LDA gives Sc2H2IBr3 in P3m1 a minimum optical phonon frequency ω_min at the Γ point (imaginary modes negative) of 23.25 1/cm.
PET-MAD-S 1.6 (machine-learned potential) gives rhombohedral RbZn₄P₂Bi in R3̄m a minimum optical phonon frequency ω_min at the Γ point (imaginary modes negative) of 40.02 1/cm.
HSE06 gives cubic La₂ZnGe in Fm3̄m a minimum optical phonon frequency ω_min at the Γ point (imaginary modes negative) of 110.3 1/cm.
MACE-MPA-0 (machine-learned potential) gives tetragonal HfTiMoAu in P4mm a minimum optical phonon frequency ω_min at the Γ point (imaginary modes negative) of 81.77 1/cm.